Formula & Space group & Case & Functional & Density of states within about 0.4 eV of the Fermi level [states/eV per atom] \\
\hline
NbS3SeW & - & sheet & r2SCAN+SOC & 0.406 \\
AlAu & P-6m2 & - & r2SCAN+SOC & 0.265 \\